At the HSE06 level, an In vacancy near the interface of Al2O3 on In-terminated InP(001) (6.5 Å into the InP from interface 1, the upper cation-terminated (001) face of InP against Al2O3, at a site bonded to 4 P) (remark: one site in one model; one charge is only metastable; the defect moves or rebonds away from this site; this method missed its lab check) shows a defect transition level (0/-1) above E_V of InP of 1.35 eV, a thermodynamic transition level (0/-1), energy below the conduction band edge of InP of -0.03 eV, a (0/-1) charge transition level above the a-Al2O3 VBM of 3.13 eV and a trap depth below the conduction band of amorphous Al2O3, 0/-1 transition of 2.31 eV.